DFT results

crystal, space group, functional, remark, result
Sr3Ni6As4P2, Immm, r2SCAN, -, interband ε2 (0.5 eV) 64; interband ε2 (0.75 eV) 40; interband ε2 (1 eV) 25; interband ε2 (1.25 eV) 17; interband ε2 (1.5 eV) 14; interband ε2 (2 eV) 10
Y2Ag3Zn, "Pmm2, no. 25", r2SCAN, -, elastic constant (C44) 21.4 GPa; elastic constant (C55) 16.5 GPa; elastic constant (C66) 18.9 GPa
Mg2PdBi2, Ibam, r2SCAN, "metallic, and in good metals electrons carry most of the heat", bulk over shear modulus 3.23; longitudinal sound speed 3.01 km/s; transverse sound speed 1.41 km/s; mean sound speed 1.58 km/s; Debye temperature 163 K; minimum lattice thermal conductivity 0.39 W/(m K)
Cr4O(PO4)2, "P21/c, no. 14", r2SCAN+U, -, volume 11.6 Å³/atom